Calculated properties

WC predicts that intermetallic Ca4Ag2ZnGa(11-20) [R-3m] (slab thickness = 7.7 Å) (remark: doubtful: it includes the strain energy of another functional's geometry) has an E_surf of 0.88 J m-2.
GAM predicts that intermetallic VNi2Ga(110) [P4/mmm] (slab thickness = 5.6 Å) (remark: doubtful: it includes the strain energy of another functional's geometry) has an E_surf of 2.09 J m-2.